Computed values

crystal  space group  theory  result
orthorhombic lanthanum titanium trioxide  Pnma, no. 62  r²SCAN+rVV10  current spin polarisation (positive for majority spin) 0.00 %; r.m.s. velocity on the Fermi surface 1.11 10⁵ m/s; smallest principal value of the plasma frequency tensor 0.49 eV; resistivity–MFP product 203.5 10⁻¹⁶ Ω m²; minimum ρλ over the transport axes 185.1 10⁻¹⁶ Ω m²; ρλ figure of merit along the least favorable axis 226.1 10⁻¹⁶ Ω m²
Mo1 Ta3  Immm, no. 71  DFT-r2SCAN  current spin polarisation (positive for majority spin) 0.00 %; smallest principal value of the plasma frequency tensor 5.09 eV; highest Drude plasma frequency along any direction 7.66 eV; resistivity–MFP product 7.1 10⁻¹⁶ Ω m²; minimum ρλ over the transport axes 5.0 10⁻¹⁶ Ω m²; ρλ figure of merit along the least favorable axis 10.9 10⁻¹⁶ Ω m²